Computed values

- reaction SiH3CH3* → CH3* + SiH3* on Si-terminated tetragonal MoSi2(112) precovered with 6.5 CH3 per nm², in-plane cell area 1.24 nm²: rev-vdW-DF2 (remark: not checked against measurements; the surface itself rearranges; the layer rearranges into a lower form than its reference; the layer rearranges into a higher form than its reference, and a lower one may exist; the layer has a lower arrangement that the search missed; may include a further rebuilding of the surface) ΔE_rxn (species adsorbed separately) 0.68 eV
- Si(100)-(2×1), with one Cl on each dimer atom, etch step (*Si)2(*SiCl)SnCl → the surface without it + SnCl2(g) (SnCl2 leaving, with its neighbour's Cl; Sn in place of the reacting Si atom), 1.18 nm² cell: HSE06-D3(BJ)//r2SCAN+rVV10 (remark: not checked against measurements; for the first to leave a perfect terrace) ΔE to the adsorbed products, before desorption 4.02 eV